Computed values

intermetallic SrIr$_6$In$_{12}$ (R$\bar{3}$m) | DFT-r2SCAN | lightness in the CIE L*a*b* color space: 76 | CIELAB a*: 0.00 | b*: 4 | chroma C*: 4